Simulation summary

Formula & Space group & Case & Functional & Remark & Calculated energy gap [eV] & observed \\
\hline
Y$_2$InBiO$_7$ & Ama2, orthorhombic & - & HSE06 & - & 2.79 & - \\
Ga2Al3P3As2 & R3m & - & HSEsol & - & 1.81 & - \\
NaMgSbO$_4$ & I$\bar{4}$, tetragonal & at a pressure of 20 GPa & HSE06 & - & 3.78 & - \\
Ba2RhPd & R3m & - & r2SCAN+rVV10 & - & 0.00 & - \\
hexagonal cadmium selenide & - & -1.5% equibiaxial strain in (0001) & r2SCAN0 & - & 2.59 & unstrained CdSe (P63mc): band gap = 1.8 eV (295 K) \\
Mg$_2$Si$_2$P$_3$As & C2, monoclinic & - & PBEsol0 & - & 2.50 & - \\
NiAu$_2$Sn$_2$ & P$\bar{6}$m2, hexagonal & - & PBEsol & - & 0.00 & - \\
SiGe$_5$P$_6$ & Cm, monoclinic & - & HSEsol & doubtful & 0.28 & - \\